First-principles data

Q: What does DFT-r2SCAN give for Fe2TiGa (space group P4/mmm)?
A: The field gradient Vzz (Ga) is 5.78 ×10²¹ V/m², the field gradient's asymmetry (Ga) is 0.00, the quadrupole coupling size (Ga) is 23.9 MHz and the highest NQR line (Ga) is 11.9 MHz.

Q: What does DFT-r2SCAN give for Sr2PdAg2 (space group C2/m)?
A: The field gradient Vzz (Pd) is 4.45 ×10²¹ V/m², the field gradient's asymmetry (Pd) is 0.80, the quadrupole coupling size (Pd) is 71.0 MHz and the highest NQR line (Pd) is 19.4 MHz.